InGaAlAs3 [P3m1, No. 156] was studied in PET-MAD-S 1.6 (machine-learned potential), where its atomic volume equals 25 Å^3/atom. KYHf2O6 [Amm2] was studied in SCAN, where its directionally averaged hole effective mass (harmonic mean) equals 1.577 m0.